Computed values

| formula | space group | case | method | remark | result |
|---|---|---|---|---|---|
| reaction CuCl* + H* → Cu* + HCl* on Al-terminated θ-CuAl2(001) | - | - | harmonic transition-state theory on rev-vdW-DF2 | this method missed its lab check on barriers; the surface itself rearranges | log₁₀(k_−1/s⁻¹), reverse step, per site with θ = 1 for each reacting adsorbate, T = 300 °C 11.9 |
| amorphous phase of InGaZnO4 (3 K/ps quench) | - | In atom (with a share of the trapped electrons; neighbours O at 2.21, 2.26, 2.39, 2.40 and 2.40 Å; nearest metal Ga at 3.07 Å; 1.78 Å from the defect) at an O vacancy (charge 0; the missing O was bonded to 3 In and 1 Zn; nearest metals Zn at 1.7 Å, In at 1.8 Å, In at 2.6 Å, In at 3.1 Å and In at 3.3 Å) | LAK ΔSCF on r2SCAN geometries | not checked against measurements; a learned potential made the glass | In 3d XPS binding energy shift vs. the mean over In atoms in the defect-free film -0.61 eV |
| RhCl(CO)2(ads) → Rh(CO)2(ads) + Cl(ads) on Rh(111) at a CH3 precoverage of 6.0 nm⁻² | - | 1.01 nm² of surface per periodic cell | rev-vdW-DF2 | this method missed its lab check on clean surfaces' barriers; the layer rearranges into a higher form than its reference, and a lower one may exist; the search may have missed a lower arrangement of the layer | activation energy from the adsorbed reactant 0.53 eV; apparent activation barrier, referenced to the gas-phase reactant -2.59 eV; ΔETS relative to the clean surface (gas-phase reference for both) 0.75 eV |
| gaseous C2F⁺ | - | triplet, cation of: fluoroethynyl radical | r2SCAN-D4//ωB97X-D3(BJ) | the singlet is spin-contaminated, so the true gap is probably about twice this | ΔE(triplet → singlet) excluding zero-point energy 0.26 eV |
| amorphous In-Ga oxide (In:Ga = 3:1) | - | O atom (bonded to 4 In; 2.77 Å from the defect) at an O vacancy (charge 0; the missing O was bonded to 3 In; nearest metals In at 1.7 Å, In at 2.0 Å, In at 2.1 Å, In at 3.7 Å and In at 3.7 Å) | LAK on r2SCAN geometries | such values missed their lab check; a learned potential made the glass; the structure isn't a minimum in HSE06; it may ionize in a larger cell | ¹⁷O NMR quadrupolar coupling parameter C_Q -2.56 MHz |
| clean Mo(110) surface | - | reaction WF6 → WF5* + F*, cell footprint 1.12 nm² | optB88-vdW//r2SCAN+rVV10 | r2SCAN+rVV10 missed its lab check on barriers; a higher saddle may lie on the way; a lower path may exist; the adsorbed molecule has a nearly broken bond | activation barrier relative to the adsorbed state 0.57 eV |
| Hf0.5Zr0.5O2:C (6.25 cat%) in the monoclinic P21/c phase | - | cell and ions relaxed to zero stress, single Hf15Zr15C2O64 SQS cell | HSE06 | not checked against measurements | theoretical band gap (counting any defect levels) 5.57 eV |
| bixbyite In2O3 | Ia-3 | interstitial B, charge +3, no free-carrier scattering, 1e20 defects/cm³ | HSE06 (partly with r2SCAN force constants) + T-matrix and Boltzmann transport | the same calculation in r2SCAN missed its lab check on dopants that give free carriers; the defect's scattering is probably a little low | average inverse phonon lifetime due to defects at 0.5 THz 0.18 ns⁻¹; average inverse phonon lifetime due to defects at 1 THz 3.2 ns⁻¹; average inverse phonon lifetime due to defects at 1.5 THz 19 ns⁻¹; average inverse phonon lifetime due to defects at 2 THz 64 ns⁻¹; average inverse phonon lifetime due to defects at 3 THz 150 ns⁻¹; average inverse phonon lifetime due to defects at 4 THz 130 ns⁻¹ |